First-principles data

Calculations on interstitial H in cubic Y2O3 (space group Ia-3) (charge +1, atom: Y with 6 O at 2.17 to 2.68 Å, 3.7 Å from the defect) with HSE06 ΔSCF on r2SCAN geometries (remark: such values missed their lab check, which had only other elements) yield an Y 3d binding energy shift with respect to the corresponding site in the pristine bulk of 0.57 eV and an Y 3d core-level shift with respect to the site-averaged pristine bulk value of 0.54 eV.